DFT results

Q: What does MS0 give for CoPt$_{3}$ intermetallic (C2/m) (↑↑↓ spin order)?
A: The DOS near E$_{F}$ (about ±0.4 eV) is 0.847 states/eV per atom, the spin polarization around the Fermi energy is -3.04 %, the largest on-site spin moment is 2.244 μ_B and the energy relative to the state initialized with parallel spins is 18.51 meV per Co atom.
In experiments on CoPt3 (L1_2 ordered, Pm-3m), the ordered moment is 1.64 μB (for Co, bulk, chemically ordered, polarized neutron scattering).